Simulation summary

formula  symmetry  theory  ε(0)
Ba2ScPaO6  I4/m  r2SCAN  25.2
Ca8Si19O40F12  P1, no. 1  r2SCAN  5.1